## MnNi2Pt (I-4m2)
r2SCAN results
Mn 3d orbital occupancy per atom: 5.6
occupied Mn 3d band centre relative to E_F: -2.96 eV
Ni 3d orbital occupancy per atom: 8.8
occupied Ni 3d band centre relative to E_F: -1.85 eV
Pt 5d orbital occupancy per atom: 9.0
occupied Pt 5d band centre relative to E_F: -3.95 eV

## La2V2N5 (P1)
r2SCAN results
La 5d orbital occupancy per atom: 1.3
VBM-referenced center of mass of the occupied La 5d partial DOS: -3.67 eV
La 4f orbital occupancy per atom: 0.2
VBM-referenced center of mass of the occupied La 4f partial DOS: -2.58 eV
V 3d orbital occupancy per atom: 3.2
VBM-referenced center of mass of the occupied V 3d partial DOS: -3.82 eV

## TiCu2Si2 (I4/mmm)
r2SCAN results
Ti 3d orbital occupancy per atom: 3.1
occupied Ti 3d band centre relative to E_F: -2.25 eV
Cu 3d orbital occupancy per atom: 9.7
occupied Cu 3d band centre relative to E_F: -4.66 eV
Si 3p orbital occupancy per atom: 3.3
occupied Si 3p band centre relative to E_F: -4.74 eV

## KCa2IO6 (Pmn21)
r2SCAN results
K 3p orbital occupancy per atom: 6.0
VBM-referenced center of mass of the occupied K 3p partial DOS: -11.75 eV
I 5p orbital occupancy per atom: 1.4
VBM-referenced center of mass of the occupied I 5p partial DOS: -5.62 eV
O 2p orbital occupancy per atom: 5.1
VBM-referenced center of mass of the occupied O 2p partial DOS: -1.93 eV

## Ca2PtGa7 (P-4m2)
r2SCAN results
Pt 5d orbital occupancy per atom: 9.1
occupied Pt 5d band centre relative to E_F: -3.40 eV
Ga 4s orbital occupancy per atom: 1.1
occupied Ga 4s band centre relative to E_F: -6.91 eV
Ga 4p orbital occupancy per atom: 2.4
occupied Ga 4p band centre relative to E_F: -3.58 eV

## AuGaO2 (R-3m)
r2SCAN results
Au 5d orbital occupancy per atom: 9.5
VBM-referenced center of mass of the occupied Au 5d partial DOS: -3.48 eV
Ga 4s orbital occupancy per atom: 0.5
VBM-referenced center of mass of the occupied Ga 4s partial DOS: -7.99 eV
Ga 4p orbital occupancy per atom: 0.7
VBM-referenced center of mass of the occupied Ga 4p partial DOS: -6.00 eV

## Ce3NdPm2N6 (C2/m)
r2SCAN results
Pm 5d orbital occupancy per atom: 1.5
occupied Pm 5d band centre relative to E_F: -2.69 eV
N 2p orbital occupancy per atom: 4.0
occupied N 2p band centre relative to E_F: -2.78 eV

## C6H12O4 (P2/c)
r2SCAN+rVV10 results
C 2p orbital occupancy per atom: 2.9
VBM-referenced center of mass of the occupied C 2p partial DOS: -4.01 eV
H 1s orbital occupancy per atom: 0.7
VBM-referenced center of mass of the occupied H 1s partial DOS: -4.68 eV
O 2p orbital occupancy per atom: 4.2
VBM-referenced center of mass of the occupied O 2p partial DOS: -3.48 eV

## Au3Bi5Sb (P31m)
r2SCAN+rVV10 results
Sb 5s orbital occupancy per atom: 1.8
occupied Sb 5s band centre relative to E_F: -9.08 eV
Sb 5p orbital occupancy per atom: 3.4
occupied Sb 5p band centre relative to E_F: -2.91 eV

## VWMo2 (P4/mmm)
r2SCAN results
V 3d orbital occupancy per atom: 3.8
occupied V 3d band centre relative to E_F: -1.79 eV
W 5d orbital occupancy per atom: 4.9
occupied W 5d band centre relative to E_F: -2.86 eV
Mo 4d orbital occupancy per atom: 5.3
occupied Mo 4d band centre relative to E_F: -2.57 eV

## Pt5GaSn (P4/mmm)
r2SCAN results
Pt 5d orbital occupancy per atom: 9.0
occupied Pt 5d band centre relative to E_F: -3.01 eV
Ga 4s orbital occupancy per atom: 1.2
occupied Ga 4s band centre relative to E_F: -7.45 eV
Ga 4p orbital occupancy per atom: 2.4
occupied Ga 4p band centre relative to E_F: -3.74 eV

## C10H4Br2N4S4 (P21/c)
r2SCAN+rVV10 results
S 3p orbital occupancy per atom: 3.3
VBM-referenced center of mass of the occupied S 3p partial DOS: -4.43 eV
Br 4p orbital occupancy per atom: 5.0
VBM-referenced center of mass of the occupied Br 4p partial DOS: -3.49 eV

## MgFe2NbO6 (P1)
r2SCAN+U results
Fe 3d orbital occupancy per atom: 5.9
VBM-referenced center of mass of the occupied Fe 3d partial DOS: -4.94 eV
Nb 4d orbital occupancy per atom: 2.5
VBM-referenced center of mass of the occupied Nb 4d partial DOS: -5.46 eV
O 2p orbital occupancy per atom: 5.1
VBM-referenced center of mass of the occupied O 2p partial DOS: -4.03 eV

## Mg3IrPd2Ga3 (P-62m)
r2SCAN results
Ir 5d orbital occupancy per atom: 8.2
occupied Ir 5d band centre relative to E_F: -3.05 eV
Pd 4d orbital occupancy per atom: 9.5
occupied Pd 4d band centre relative to E_F: -3.37 eV
Ga 4s orbital occupancy per atom: 1.3
occupied Ga 4s band centre relative to E_F: -6.66 eV

## La7Rh4Ir (Cm)
r2SCAN results
Ir 5d orbital occupancy per atom: 8.0
occupied Ir 5d band centre relative to E_F: -2.70 eV

## CaCoF5 (Cm)
r2SCAN+U results
Co 3d orbital occupancy per atom: 6.6
VBM-referenced center of mass of the occupied Co 3d partial DOS: -4.20 eV
F 2p orbital occupancy per atom: 5.7
VBM-referenced center of mass of the occupied F 2p partial DOS: -2.03 eV